{"formula": "C6H10Cl2N2O", "sg": "P-1", "xc": "r²SCAN+rVV10", "elastic stiffness constant C45 [GPa]": -3.3, "elastic stiffness constant C46 [GPa]": -1.8, "elastic stiffness constant C56 [GPa]": 1.7}